{"formula": "Al2BAs3", "sg": "Imm2", "case": "(100) surface, 11.2 Å film", "xc": "PBEsol+D3(BJ)", "remark": "doubtful: it includes the strain energy of another functional's geometry", "surface energy γ [J/m²]": 1.0}
{"formula": "ZrRb2Br5Cl", "sg": "I4mm", "xc": "DFT (LDA)", "remark": "doubtful", "electron effective mass m* [mₑ]": 0.97}
{"formula": "Tl2YNaCl6", "sg": "R-3", "xc": "DFT-PBEsol", "remark": "without LO-TO splitting", "highest optical phonon frequency at Γ [cm-1]": 272}
{"formula": "Al3Ag5", "case": "film with its surfaces parallel to the (100) planes, ~9 Å slab cut parallel to {103} of the tetragonal parent structure, with Cu occupying the outermost Ag sites", "xc": "HSE12", "work function Φ [eV]": 4.3}